Simulation summary

* monoclinic ordered Hf₀.₂₅Ti₀.₇₅O₂ in P2: PBEsol shortest distance from O to its first shell of neighbours 1.859 Å, longest distance from O to its first shell of neighbours 2.156 Å